Calculated properties

r²SCAN+SOC gives the (110) TiTaWAl surface (P4mm, tetragonal) (4.6 Å film) a surface formation energy of 2.41 J/m^2.
HSEsol gives the (100) AgCu2Al4 surface (I4mm, tetragonal) (5.5 Å film) (remark: doubtful: it includes the strain energy of another functional's geometry) a surface formation energy of 1.23 J/m^2.
r²SCAN+SOC predicts that the (100) Ca2HfO4 surface (Pbam, orthorhombic) (14.2 Å film) has a surface formation energy of 1.59 J/m^2.
SevenNet-0 (machine-learned potential) gives the (100) Nb2Rh surface (I4/mcm, tetragonal) (9.3 Å film) a surface formation energy of 2.15 J/m^2.
MACE-MPA-0+D3(BJ) (machine-learned potential) gives the (110) Ti2Pt2InBi surface (I-42d, tetragonal) (6.6 Å film) a surface formation energy of 1.62 J/m^2.
hybrid DFT (HSE06) gives the (110) Sc2RhZn surface (Fm-3m, cubic) (9.2 Å film) (remark: doubtful: it includes the strain energy of another functional's geometry) a surface formation energy of 1.40 J/m^2.
DFT (r2SCAN) predicts that the (110) TiTaMoRh surface (F-43m, cubic) (6.6 Å film) has a surface formation energy of 2.76 J/m^2.
PET-OMAD-S (machine-learned potential) predicts that the (0001) surface of SrCa8Bi6 (R-3) (14.5 Å film) has a surface formation energy of 0.39 J/m^2.
DFT (PBEsol) gives the (10-10) ZrFeSb surface (P63mc, hexagonal) (11.2 Å film) a surface formation energy of 1.84 J/m^2.
PET-OMat-S (machine-learned potential) predicts that the (010) surface of Sr2CaGa2Ge2 (Immm) (9.2 Å film) has a surface formation energy of 0.63 J/m^2.
PET-OMAD-S (machine-learned potential) gives the (11-20) AlP3 surface (R-3m, rhombohedral) (10.6 Å film) a surface formation energy of 0.79 J/m^2.
hybrid DFT (HSE06) predicts that the (001) MnIr2Ni6 surface (P-1, triclinic) (10.8 Å film) (remark: not the ground state; doubtful: it includes the strain energy of another functional's geometry) has a surface formation energy of 1.88 J/m^2.
DFT (PBEsol) predicts that the (001) K2NiF4-type K2CoF4 surface (19.6 Å film) has a surface formation energy of 0.19 J/m^2.
DFT (PBEsol) gives the (010) InAlTe3 surface (Cc, monoclinic) (6.4 Å film) a surface formation energy of 0.35 J/m^2.
DFT (PBEsol) gives the (010) Sr2CoReO6 surface (P21/c, monoclinic) (8.3 Å film) (remark: not the ground state; doubtful) a surface formation energy of 1.15 J/m^2.
CHGNet 0.3.0+D3(BJ) (machine-learned potential) predicts that the (11-20) LaNiO6I surface (P312, trigonal) (7.8 Å film) has a surface formation energy of 1.14 J/m^2.
r²SCAN+SOC predicts that the (110) surface of Pd2AgSb (Fm-3m) (4.6 Å film) has a surface formation energy of 0.78 J/m^2.
r²SCAN+SOC gives the (110) surface of HfZr4Zn (P4/mmm) (6.6 Å film) a surface formation energy of 1.61 J/m^2.
WC gives the (100) ScHfCu surface (P4/nmm, tetragonal) (7.8 Å film) (remark: doubtful: it includes the strain energy of another functional's geometry) a surface formation energy of 2.05 J/m^2.
DFT (LDA) gives the (100) PtPd6Au2 surface (C2/m, monoclinic) (4.2 Å film) (remark: doubtful: it includes the strain energy of another functional's geometry) a surface formation energy of 2.21 J/m^2.
vdW-DF gives the (010) Ru5Pt2 surface (Immm, orthorhombic) (3.8 Å film) (remark: doubtful: it includes the strain energy of another functional's geometry) a surface formation energy of 2.54 J/m^2.
PET-OMat-S (machine-learned potential) gives the (110) Ti2NbSn surface (Ama2, orthorhombic) (10.7 Å film) a surface formation energy of 1.61 J/m^2.
DFT (r2SCAN) gives the (110) Y2ZrAs3 surface (I4/mmm, tetragonal) (11.3 Å film) a surface formation energy of 0.67 J/m^2.
DFT (r2SCAN) predicts that the (10-10) Y3Au2Ag3 surface (P-62m, hexagonal) (19.1 Å film) has a surface formation energy of 1.39 J/m^2.